Task: estimate the transition-state theory on ωB97M-V//r2SCAN+rVV10 result for the reaction Ru(C5H5)(CO)2* + H2 → RuH(C5H5)(CO)2* + H* (with that H on an atom that held the fragment, and then RuC7H6O2 leaves to the gas) on amorphous SiO2 with 4.1 OH per nm², carrying the product of O-H* + RuCpEt(CO)2 → O-Ru(C5H5)(CO)2* + C2H6 (supercell area 1.45 nm², p_gas = 10 Pa) (remark: not checked against measurements; an upper limit; one patch of a glass that a learned potential made; the precursor's own reaction is doubtful; the slab has a lower form).
Answer: log10 of the net rate per site in s⁻¹, ignoring competing reactions (150 °C) -10.0, log10 of the net rate per site in s⁻¹, ignoring competing reactions (250 °C) -7.4, log10 of the net rate per site in s⁻¹, ignoring competing reactions (350 °C) -5.6 and log10 of the net rate per site in s⁻¹, ignoring competing reactions (450 °C) -4.3

Q: What does transition-state theory on optB88-vdW//r2SCAN+rVV10 give for the reaction Hf(OtBu)4 → Hf(OtBu)3* + OtBu* (Hf(OtBu)4 = tetrakis(tert-butoxo)hafnium) at a full inhibitor layer of 3-hexyne (bound by hexyne → C6H9* + ½ H2; 3.2 per nm²), less one molecule per cell, on bare Ru(0001) (1.57 nm² cell, gas at 10 Pa) (remark: not checked against measurements; from a constrained structure, not a true saddle; the final products' energy is unknown; the inhibitors move aside, over an unknown barrier; with estimated vibrations)?
A: The log10 of the net rate per site in s⁻¹, ignoring competing reactions (150 °C) is -31.0, the log10 of the net rate per site in s⁻¹, ignoring competing reactions (250 °C) is -26.1 and the log10 of the net rate per site in s⁻¹, ignoring competing reactions (350 °C) is -22.7.

Task: estimate the transition-state theory on r2SCAN+rVV10 result for the reaction [C6H6N]* + Mo(C6H6)2 → [C6H6N]Mo(C6H6)* + C6H6 at a full inhibitor layer of aniline (bound by aniline + OH* → C6H6N* + H2O; 4.5 per nm²) on a-Al2O3 (7.2 OH/nm²) (supercell area 1.11 nm², p_gas = 10 Pa) (remark: not checked against measurements; a higher saddle may lie on the way; a structure isn't fully relaxed; from a constrained structure, not a true saddle; one patch of a glass that a learned potential made; the slab has a lower form; with estimated vibrations).
Answer: log10 of the net rate per site in s⁻¹, ignoring competing reactions (150 °C) -57.3, log10 of the net rate per site in s⁻¹, ignoring competing reactions (250 °C) -46.2 and log10 of the net rate per site in s⁻¹, ignoring competing reactions (350 °C) -38.6

Task: estimate the transition-state theory on r2SCAN+rVV10 result for the reaction [C2H5S]* + HfCp(NMe2)3 → NMe2* + [C2H5S]Hf(C5H5)(NMe2)2 (HfCp(NMe2)3 = (cyclopentadienyl)tris(dimethylamido)hafnium) at a full inhibitor layer of diethyl sulfide (bound by Et2S → C2H5S* + C2H5*; 2.7 per nm²) on clean W(110) (supercell area 1.48 nm², p_gas = 10 Pa) (remark: not checked against measurements; from a constrained structure, not a true saddle; the final products' energy is unknown; with estimated vibrations).
Answer: log10 of the net rate per site in s⁻¹, ignoring competing reactions (150 °C) -28.3, log10 of the net rate per site in s⁻¹, ignoring competing reactions (250 °C) -24.2 and log10 of the net rate per site in s⁻¹, ignoring competing reactions (350 °C) -21.5

Q: What does transition-state theory on rev-vdW-DF2//r2SCAN+rVV10 give for the reaction MoCl5 → MoCl4* + Cl* at a full inhibitor layer of ethanol (bound by EtOH + OH* → C2H5O* + H2O; 4.7 per nm²), less one molecule per cell, on amorphous Ta2O5 with 4.7 OH per nm² (1.27 nm² cell, gas at 10 Pa) (remark: not checked against measurements; from a constrained structure, not a true saddle; one patch of a glass that a learned potential made; other bonds change too; the product can fall back, so it assumes a further step that takes 1 s; the slab has a lower form; with estimated vibrations)?
A: The log10 of the net rate per site in s⁻¹, ignoring competing reactions (250 °C) is -13.6, the log10 of the net rate per site in s⁻¹, ignoring competing reactions (400 °C) is -13.5 and the log10 of the net rate per site in s⁻¹, ignoring competing reactions (550 °C) is -13.4.

Task: estimate the transition-state theory on optB88-vdW//r2SCAN+rVV10 result for the reaction CF3C2H4SH → C3H4F3S* + H* (by C-H scission) on bare Cu(111) (0.88 nm² cell, gas at 10 Pa) (remark: r2SCAN+rVV10 missed its lab check on sticking probabilities; assumes that the H is carried off; with estimated vibrations).
Answer: log10 of the net rate per site in s⁻¹, ignoring competing reactions (150 °C) -8.9, log10 of the net rate per site in s⁻¹, ignoring competing reactions (250 °C) -7.3, log10 of the net rate per site in s⁻¹, ignoring competing reactions (350 °C) -6.2 and log10 of the net rate per site in s⁻¹, ignoring competing reactions (450 °C) -5.3

Q: What does transition-state theory on r2SCAN+rVV10 give for the reaction SnCl4 → SnCl3* + Cl* (opening one of the surface's Si-Si bonds) on Si(100) (2×1) reconstructed surface with every dimer atom capped by one Cl (supercell area 1.18 nm², p_gas = 10 Pa) (remark: this method missed its lab check on sticking probabilities; a lower path may exist; its electronic state is in doubt; the product can fall back, so it assumes a further step that takes 1 s)?
A: The log10 of the net rate per site in s⁻¹, ignoring competing reactions (150 °C) is -29.0, the log10 of the net rate per site in s⁻¹, ignoring competing reactions (250 °C) is -25.8, the log10 of the net rate per site in s⁻¹, ignoring competing reactions (350 °C) is -23.7 and the log10 of the net rate per site in s⁻¹, ignoring competing reactions (450 °C) is -22.1.

Q: What does transition-state theory on r2SCAN+rVV10 give for the reaction RuO4 → RuO4* (in which the surface's N-Si bond parts) on F/NH-terminated amorphous Si3N4 (4.3 F nm⁻², 4.3 NH nm⁻²) (supercell area 1.16 nm², p_gas = 10 Pa) (remark: this method missed its lab check on sticking probabilities; its edge-sharing tetrahedra may be unusually reactive; one patch of a glass that a learned potential made; the product can fall back, so it assumes a further step that takes 1 s; the slab has a lower form; with estimated vibrations)?
A: The log10 of the net rate per site in s⁻¹, ignoring competing reactions (150 °C) is -9.1, the log10 of the net rate per site in s⁻¹, ignoring competing reactions (250 °C) is -9.9, the log10 of the net rate per site in s⁻¹, ignoring competing reactions (350 °C) is -10.4 and the log10 of the net rate per site in s⁻¹, ignoring competing reactions (450 °C) is -10.8.